Calculated properties

Compound; Space group; System; Theory; Remark; E_seg at the site nearest the fault plane, negative for binding [eV]; Segregation energy on the site near the fault that is lowest in r2SCAN but not in this method, negative if bound [eV]
Ru; Fm-3m, cubic; Cr replacing Ru at the coherent twin interface with (111) twin plane; RPBE on r²SCAN geometries; "not checked against measurements; the reference site may not be converged; this method finds another magnetic state"; -0.142; -0.021